Simulation summary

Crystal & System & Functional & Remark & Result \\
\hline
amorphous In-Ga mixed oxide with a molar In-to-Ga ratio of 1:5 & metal with a share of the trapped electrons at interstitial H (charge -1; with two electrons trapped on metals) & LAK on r2SCAN geometries & such values missed their lab check, which had only other elements; a learned potential made the glass; some sites may ionize in a larger cell; most sites include a lasting rearrangement of the glass; most sites are probably less stable than at charge +1 & mean magnitude of the ¹¹⁵In quadrupolar coupling constant C_Q over 23 sites where that atom is In 337 MHz; magnitude of the ¹¹⁵In NQCC C_Q, lowest of 23 In-occupied sites 189 MHz; ¹¹⁵In C_Q magnitude (max. of 23 In sites) 488 MHz; 1σ scatter of absolute ¹¹⁵In C_Q values over 23 sites occupied by In 68 MHz; average absolute ¹¹⁵In quadrupole coupling constant C_Q for the 3 sites where In is bonded to 3 O 343 MHz; average absolute ¹¹⁵In quadrupole coupling constant C_Q for the 16 sites where In is bonded to 4 O 350 MHz \\
a-In–Ga–Zn–O with cation ratio In:Ga:Zn = 5:1:3 & metal atom (of those within 4 Å) whose 1s level changes most at an O vacancy (charge +2) & HSE06 on r2SCAN geometries & such values missed their lab check, which had only other elements; a learned potential made the glass; some sites aren't minima in HSE06; some sites include a lasting rearrangement of the glass & mean magnitude of the ¹¹⁵In quadrupolar coupling constant C_Q over 13 sites where that atom is In 282 MHz; magnitude of the ¹¹⁵In NQCC C_Q, lowest of 13 In-occupied sites 132 MHz; ¹¹⁵In C_Q magnitude (max. of 13 In sites) 394 MHz; 1σ scatter of absolute ¹¹⁵In C_Q values over 13 sites occupied by In 73 MHz \\
a-In–Ga–Zn–O with cation ratio In:Ga:Zn = 4:2:3 & metal with a share of the trapped electrons at an O vacancy (charge 0) & HSE06 on r2SCAN geometries & such values missed their lab check, which had only other elements; a learned potential made the glass; some sites may ionize in a larger cell; some sites include a lasting rearrangement of the glass & mean magnitude of the ¹¹⁵In quadrupolar coupling constant C_Q over 24 sites where that atom is In 245 MHz; magnitude of the ¹¹⁵In NQCC C_Q, lowest of 24 In-occupied sites 87 MHz; ¹¹⁵In C_Q magnitude (max. of 24 In sites) 478 MHz; 1σ scatter of absolute ¹¹⁵In C_Q values over 24 sites occupied by In 96 MHz; average absolute ¹¹⁵In quadrupole coupling constant C_Q for the 4 sites where In is bonded to 3 O 330 MHz; average absolute ¹¹⁵In quadrupole coupling constant C_Q for the 13 sites where In is bonded to 4 O 254 MHz \\
a-In–Ga–Zn–O with cation ratio In:Ga:Zn = 3:1:1 & nearest metal to an H on metal at an O vacancy holding one H (charge -1; with two electrons trapped on metals) & LAK on r2SCAN geometries & such values missed their lab check, which had only other elements; a learned potential made the glass; most sites may ionize in a larger cell; some sites include a lasting rearrangement of the glass; most sites are probably less stable than at charge +1 & mean magnitude of the ¹¹⁵In quadrupolar coupling constant C_Q over 11 sites where that atom is In 284 MHz; magnitude of the ¹¹⁵In NQCC C_Q, lowest of 11 In-occupied sites 153 MHz; ¹¹⁵In C_Q magnitude (max. of 11 In sites) 433 MHz; 1σ scatter of absolute ¹¹⁵In C_Q values over 11 sites occupied by In 75 MHz; average of abs(C_Q) for indium-115 over the 4 sites where it is bound to 4 O and 1 H 336 MHz; average of abs(C_Q) for indium-115 over the 6 sites where it is bound to 5 O and 1 H 250 MHz \\
low-density a-InGaZnO₄ (ρ = 5.24 g/cm³) & metal atom (of those within 4 Å) whose 1s level changes most at interstitial H (charge +1) & HSE06 on r2SCAN geometries & such values missed their lab check, which had only other elements; a learned potential made the glass; most sites include a lasting rearrangement of the glass & mean magnitude of the ¹¹⁵In quadrupolar coupling constant C_Q over 7 sites where that atom is In 261 MHz; magnitude of the ¹¹⁵In NQCC C_Q, lowest of 7 In-occupied sites 157 MHz; ¹¹⁵In C_Q magnitude (max. of 7 In sites) 378 MHz; 1σ scatter of absolute ¹¹⁵In C_Q values over 7 sites occupied by In 64 MHz \\
a-In–Ga–Zn–O with cation ratio In:Ga:Zn = 1:3:6 & metal atom (of those within 4 Å) whose 1s level changes most at an O vacancy (charge +2) & LAK on r2SCAN geometries & such values missed their lab check, which had only other elements; a learned potential made the glass; most sites include a lasting rearrangement of the glass & mean magnitude of the ¹¹⁵In quadrupolar coupling constant C_Q over 6 sites where that atom is In 242 MHz; magnitude of the ¹¹⁵In NQCC C_Q, lowest of 6 In-occupied sites 122 MHz; ¹¹⁵In C_Q magnitude (max. of 6 In sites) 308 MHz; 1σ scatter of absolute ¹¹⁵In C_Q values over 6 sites occupied by In 64 MHz \\
amorphous In-Ga-Zn oxide (In:Ga:Zn = 1:3:2) & metal atom (of those within 4 Å) whose 1s level changes most at an O vacancy (charge +2) & r2SCAN & such values missed their lab check, which had only other elements; a learned potential made the glass; some sites include a lasting rearrangement of the glass & mean magnitude of the ¹¹⁵In quadrupolar coupling constant C_Q over 6 sites where that atom is In 209 MHz; magnitude of the ¹¹⁵In NQCC C_Q, lowest of 6 In-occupied sites 119 MHz; ¹¹⁵In C_Q magnitude (max. of 6 In sites) 379 MHz; 1σ scatter of absolute ¹¹⁵In C_Q values over 6 sites occupied by In 105 MHz \\
amorphous In-Ga-Zn oxide (In:Ga:Zn = 10:1:1) & metal with a share of the trapped electrons at an O vacancy holding one H (charge -1; with two electrons trapped on metals) & HSE06 on r2SCAN geometries & such values missed their lab check, which had only other elements; a learned potential made the glass; most sites may ionize in a larger cell; some sites aren't minima in HSE06; some sites include a lasting rearrangement of the glass; most sites are probably less stable than at charge +1 & average absolute ¹¹⁵In quadrupole coupling constant C_Q for the 20 sites where In is bonded to 4 O 243 MHz \\